According to rev-vdW-DF2, the band of the antisymmetric Si-N stretch of N bonded to Hf and two Si (mixed with the Hf-N stretch of N bonded to Hf and two Si; one mode per cell) at the reacting site after the step Hf(NEtMe)4 → Hf(NEtMe)3* + NEtMe* on bare (0001)-oriented β-Si3N4 surface (cell area 1.5 nm²) (remark: the product may have lower forms) has a mean length of the stretching bonds of 1.763 Å.